ωB97M-V/SMD//B3LYP-D4 with no outer waters gives [Hf(C3H2O4)2(H2O)3] in water (distorted pentagonal bipyramidal, singlet, ligand bound by 4 carboxyl O; ligand, in any protonation state: malonate) a smallest Hf–O_carboxyl WBI of 0.53, a Hf–O(ligand carboxyl) Wiberg bond order (max.) of 0.64, a lowest Hf–OH2 Wiberg bond index of 0.37 and a maximum hafnium–water bond order (Wiberg) of 0.38.